Within LDA, ordered Ga₀.₅Al₁.₅S₃ (No. 8) (remark: doubtful) is found to have a hole mass (harmonic mean over directions) of 0.770 m_e.

Within LDA, Sr3ZrTi2O9 (P-3m1) (+1.5% uniaxial strain along [0001]) is found to have a hole mass (harmonic mean over directions) of 1.151 m_e, an energy relative to the unstrained cell of 1.886 meV/atom and a uniaxial stress, positive in tension of 3.446 GPa.

Within PBE, TiO₂ (No. 225) (on the lattice of ZrO2) is found to have a hole mass (harmonic mean over directions) of 0.571 m_e. As measured, unstrained TiO2 (anatase, I41/amd) has a hole mass of 0.8 m_e.

Within optB86b-vdW, SnGe₃TeSe₃ (No. 6) is found to have a hole mass (harmonic mean over directions) of 0.385 m_e.